Calculated properties

- ferroelectric orthorhombic (Pca2_1) HfO2(001) sandwiched between short-circuited Si-terminated WSi2(001) electrodes, 8 cation planes thick, tetragonal WSi2 strained to fit the film, abrupt single-domain model, polarization counted from cubic fluorite, polarized from bottom to top, with one O moved from the film's outermost layer into the electrode at the top interface, one per 52 Å², neutral cell: r²SCAN+rVV10 (remark: not checked against measurements) relaxed vacancy–Si nearest-neighbor distance 2.73 Å, relaxed vacancy–O nearest-neighbor distance 1.88 Å, relaxed vacancy–Hf nearest-neighbor distance 1.83 Å, relaxed nearest-neighbour distance from the displaced O to W 2.14 Å, relaxed nearest-neighbour distance from the displaced O to Si 1.79 Å